First-principles data

With r2SCAN+rVV10, we obtain for Hg2ZnGeTe4 (I-42m) a calculated band gap of 0.15 eV.